{"formula": "zinc blende gallium(III) phosphide", "sg": "F-43m", "case": "germanium incorporated on the phosphorus sublattice, charge 0, spin 1/2, about C1 symmetry, nucleus: P with 4 Ga at 2.36 to 2.38 Å, 3.89 Å from the atom with the most spin", "xc": "DFT-HSE06", "remark": "sensitive to the k-mesh; the isotropic part lacks core polarization", "isotropic ³¹P hyperfine coupling constant [MHz]": 27.3, "³¹P anisotropic hyperfine coupling constant b (A∥ = a + 2b) [MHz]": 22.9}
{"formula": "zinc blende indium(III) phosphide", "case": "indium-on-phosphorus antisite defect, charge 0, spin 1, about C3v symmetry, nucleus: P with 4 In at 2.53 to 2.56 Å, 4.34 Å from the atom with the most spin, mean of 3 alike", "xc": "r2SCAN on HSE06 geometries", "remark": "the isotropic part lacks core polarization", "isotropic ³¹P hyperfine coupling constant [MHz]": 14.9, "³¹P anisotropic hyperfine coupling constant b (A∥ = a + 2b) [MHz]": 5.69}